{"compound": "ordered Ta0.5Nb0.5N", "space_group": "#8", "system": "neutral Ta-site vacancy (V_Ta) (3-fold site), supercell size: 24 atoms, reference: pure elements", "method": "PBE", "ΔE_f [eV]": 4.31}
{"compound": "Y3ScIn4Al4N12", "space_group": "#156", "system": "neutral Y-on-In antisite defect (Y_In) (site 1 of 2), supercell size: 24 atoms, reference: pure elements", "method": "PBEsol", "ΔE_f [eV]": -3.92}